First-principles data

Within PET-OMAD-S (machine-learned potential), YSbO4 [Cmmm, no. 65] is found to have a minimum optical phonon frequency ω_min at the Γ point (imaginary modes negative) of -75.95 1/cm.
Within RPA@r²SCAN, SiCN2 [Pmn2_1, no. 31] is found to have a ΔH_mix relative to CN (Pnnm) and SiN (Pnnm) of 250.5 meV/atom.
awaruite (Ni3Fe) (-3% [110] uniaxial strain) was studied in OFR2, where its magnetic moment per atom equals 1.22 μ_B/atom. In experiments on unstrained Fe0.25Ni0.75 (Pm-3m), the saturation moment per atom is 1.22 μB (single crystal, 300 K, atomically ordered, volume magnetization).
CsRbS [R-3m, no. 166] was studied in HSE06 hybrid DFT, where its theoretical E_gap equals 2.88 eV.
Within HSE06 hybrid DFT, CoIn [Pm-3m, no. 221] is found to have a theoretical E_gap of 0.00 eV.
B8 beryllium selenide was studied in r²SCAN+D3(BJ), where its volume equals 14.5 Å3/atom.
Within HISS, YCd2BiO6 [R3] is found to have an electron band mass of 0.33 m0.
Within DFT (PBEsol), SrAlO3 [Pm-3m, no. 221] (shear strain of +3% between the [110] and [001] directions) is found to have a minimum optical phonon frequency ω_min at the Γ point (imaginary modes negative) of 182.5 1/cm.
Within HSE06 hybrid DFT, ZnYGaSn [Pmmm, no. 47] is found to have a density of states within about 0.2 eV of the Fermi energy of 0.406 states/eV per atom.
Within r2SCAN meta-GGA, IrPt2Pd [P4/mmm, no. 123] (at the lattice parameters of CoPt2Pd) is found to have a mean nearest-neighbour distance of 2.696 Å and an average of the 12 shortest interatomic distances from the Ir site of 2.698 Å.
Within DFT (PBEsol), La2Ba2S3OCl2 [Pm] is found to have a volume of 32.0 Å3/atom.
Within PET-MAD-S 1.6 (machine-learned potential), AsNO [Cc] is found to have a minimum optical phonon frequency ω_min at the Γ point (imaginary modes negative) of 181.3 1/cm.